Calculated properties

Crystal & Space group & Case & Method & Substitution energy [eV] \\
\hline
hexagonal Ti$_{10}$Ge$_3$Si$_3$ & No. 189 & Ni replacing Si (NiSi), 1 in 6 & PET-OMat-S (machine-learned potential) & 1.70 \\